DFT results

Formula & Method & Remark & Result \\
\hline
triclinic CaGe$_{2}$O$_{5}$(010) covered by hexagonal NbAu$_{2}$(10$\bar{1}$0) & r2SCAN+rVV10 with HSE06 band edges & this method failed a lab check: a barrier's change between two metals on one substrate & n-type SBH 1.07 eV; p-type SBH 3.60 eV \\
ZrRu contact to Si(001) & r2SCAN with HSE06 band edges & this method failed its lab check & n-type SBH 0.30 eV; p-type SBH 0.82 eV \\
hexagonal MoSe$_{2}$(0001) covered by orthorhombic NiGe(001) & r2SCAN+rVV10 with HSE06 band edges & this method failed a lab check: a barrier's change between two metals on one substrate & n-type SBH 0.43 eV; p-type SBH 0.98 eV \\
Ni(111) on Sr2TiO4(001) (K2NiF4 structure) & r2SCAN+rVV10 with HSE06 band edges & - & n-type SBH 0.86 eV \\
cubic SrO(100) covered by rhombohedral Ti$_{2}$O$_{3}$(0001) & r2SCAN+rVV10 with HSE06 band edges & this method failed a lab check: a barrier's change between two metals on one substrate & n-type SBH 1.72 eV; p-type SBH 3.05 eV \\
TiC(100)–1L-MoSSe (Se side down) interface & r2SCAN+rVV10 with HSE06 band edges & this method failed a lab check: a barrier's change between two contacts, against spectra & n-type SBH 0.93 eV; p-type SBH 1.017 eV \\
LaSi contact to Ga$_{2}$AsSb(001) & r2SCAN with HSE06 band edges & this method failed a lab check: a barrier's change between two contacts on one III–V crystal; this method failed a lab check: a barrier's change between two nitrides or other such compounds on Si or Ge & n-type SBH -0.20 eV; p-type SBH 0.61 eV \\
amorphous Ga0.8Sr0.2O1.4 on GaN & r2SCAN with hybrid band edges & a learned potential made the glass; this method failed a lab check: barrier for electrons & conduction-band edge of Ga$_{0.8}$Sr$_{0.2}$O$_{1.4}$ above that of GaN 0.726 eV \\
rhombohedral YOF(0001) covered by hexagonal PtSb(10$\bar{1}$0) & r2SCAN+rVV10 with HSE06 band edges & this method failed a lab check: a barrier's change between two metals on one substrate & n-type SBH 3.73 eV; p-type SBH 2.93 eV \\
rhombohedral AlF$_{3}$(0001) covered by hexagonal Pm(0001) & r2SCAN+rVV10 with HSE06 band edges & this method failed a lab check: a barrier's change between two metals on one substrate; 4f levels left out & n-type SBH 2.16 eV; p-type SBH 8.58 eV \\
a-NbO$_{1.52}$N$_{0.65}$/1L-MoTe$_{2}$ interface & r2SCAN with hybrid band edges & a learned potential made the glass; this method failed its lab check & conduction-band edge of NbO1.52N0.65 above that of MoTe2 -0.351 eV; valence-band edge of MoTe2 above that of NbO1.52N0.65 2.582 eV \\
In(101) in contact with β-gallia-type Ga$_{2}$O$_{3}$(010) & r2SCAN+rVV10 with HSE06 band edges & - & n-type SBH 0.98 eV \\
rhombohedral ZnTiO$_{3}$(0001) covered by hexagonal AlB$_{2}$(0001) & r2SCAN+rVV10 with HSE06 band edges & this method failed a lab check: a barrier's change between two metals on one substrate & n-type SBH 0.56 eV; p-type SBH 4.20 eV \\
cubic LiH(100) covered by tetragonal Ta$_{2}$Ni(211) & r2SCAN+rVV10 with HSE06 band edges & this method failed a lab check: a barrier's change between two metals on one substrate & n-type SBH 0.29 eV; p-type SBH 3.67 eV \\
amorphous Lu2O3 on InGaSb2 & r2SCAN with hybrid band edges & a learned potential made the glass; this method failed its lab check & conduction-band edge of Lu$_{2}$O$_{3}$ above that of InGaSb$_{2}$ 2.675 eV; valence-band edge of InGaSb$_{2}$ above that of Lu$_{2}$O$_{3}$ 2.699 eV \\
orthorhombic Sn$_{2}$S$_{3}$(001) covered by rhombohedral Sb(0001) & r2SCAN+rVV10 with HSE06 band edges & this method failed a lab check: a barrier's change between two metals on one substrate & n-type SBH 0.30 eV; p-type SBH 0.92 eV \\